With r²SCAN+rVV10, we obtain for C13H14BrN3O2 (P-1, No. 2) a splitting of the top two valence bands of 0.01 eV.

With r2SCAN meta-GGA, we obtain for Nb4 S2 Se2 Ta1 (C2/m, No. 12) a bare plasma frequency ω_pl of 3.22 eV, an rms Fermi velocity ⟨v_F²⟩^(1/2) of 3.97 ×10⁵ m/s, a figure of merit ρ_0λ of 21.1 ×10⁻¹⁶ Ω m², an ω_p,min of 2.71 eV, a maximum plasma frequency of 3.94 eV and a ρ × λ (best axis) of 14.3 ×10⁻¹⁶ Ω m².

With r2SCAN meta-GGA, we obtain for B1 La3 O9 Te1 (P6_3, No. 173) a stiffness matrix element C11 of 171 GPa, a stiffness matrix element C12 of 80.0 GPa, a stiffness matrix element C13 of 85.1 GPa, a stiffness matrix element C33 of 169 GPa and a stiffness matrix element C44 of 54.7 GPa.

With r²SCAN+rVV10, we obtain for C20H15N3O (P-1, No. 2) an electron occupation of the 2p subshell per nitrogen atom of 3.3 and an occupied N 2p band center relative to the valence band maximum of -4.95 eV.

With r²SCAN+U, we obtain for ZnCoMnF6 (P-31c) a m_e* of 0.56 m_e.

With r²SCAN+rVV10, we obtain for Ca1 Cd2 Rb2 Te4 (C2/m, No. 12) an EFG V_zz (Rb) of -0.68 ×10²¹ V/m², a η_Q(Rb) of 0.44, a magnitude of the Rb quadrupole coupling constant of 2.19 MHz, a highest Rb NQR frequency of 1.13 MHz, an EFG V_zz (Ca) of 2.86 ×10²¹ V/m² and a η_Q(Ca) of 0.08.

Calculations on Al1 Ga1 Se4 Zn1 (I-4, No. 82) with r²SCAN shifted to the HSE06 gap yield a computed absorption edge offset above E_g of 0.07 eV, a threshold energy for direct absorption of 10 per micrometer of 3.47 eV, a direct contribution to the absorption coefficient at 589 nm of 0.00 per μm and an ideal PCE at 0.5 μm absorber thickness (direct transitions only) of 10.1 %.

With r2SCAN meta-GGA, we obtain for F12 Hg3 K1 Rb4 (Im-3m, No. 229) an average Bader charge of Rb of 0.92 e, an average Bader charge of K of 0.88 e, an average Bader charge of Hg of 1.40 e and an average Bader charge of F of -0.73 e.

Calculations on Nb2W3Mo2 (R-3m) with r2SCAN meta-GGA yield a ⟨V_Bader⟩(Nb) of 14.0 Å³, a ⟨V_Bader⟩(W) of 17.9 Å³ and a ⟨V_Bader⟩(Mo) of 16.2 Å³.

With r2SCAN meta-GGA, we obtain for YZn (Cmcm) a ⟨V_Bader⟩(Y) of 19.0 Å³ and a ⟨V_Bader⟩(Zn) of 27.9 Å³.

Calculations on Ir1 Ni2 Zn8 (Cmmm, No. 65) with r2SCAN meta-GGA yield a ⟨V_Bader⟩(Ni) of 13.2 Å³, a ⟨V_Bader⟩(Ir) of 20.5 Å³ and a ⟨V_Bader⟩(Zn) of 12.9 Å³.

Calculations on La2AuAlSe5 (Cmc21) with r²SCAN+rVV10 shifted to the HSE06 gap yield a computed absorption edge offset above E_g of 0.12 eV, a threshold energy for direct absorption of 10 per micrometer of 2.62 eV, a direct contribution to the absorption coefficient at 589 nm of 1.5 per μm and an ideal PCE at 0.5 μm absorber thickness (direct transitions only) of 22.0 %.

Calculations on C17H14ClNO5 (P-1) with r²SCAN+rVV10 yield an effective hole mass parallel to a of 9.6 m_e.

With HSE06 hybrid DFT, we obtain for BaSi2O5 (Pnma) a computed VBM–CBM gap of 6.58 eV.

With r²SCAN+rVV10, we obtain for NpCl2F5 (P-1) an EFG V_zz (Cl) of 53.8 ×10²¹ V/m², a η_Q(Cl) of 0.07, a magnitude of the Cl quadrupole coupling constant of 106 MHz and a highest Cl NQR frequency of 53.1 MHz.

With r2SCAN meta-GGA, we obtain for Au1 Ba1 Ga1 Pd1 Sn1 (P4/nmm, No. 129) an average Bader charge of Ba of 1.31 e, an average Bader charge of Pd of -0.72 e, an average Bader charge of Au of -1.07 e, an average Bader charge of Ga of 0.30 e and an average Bader charge of Sn of 0.17 e.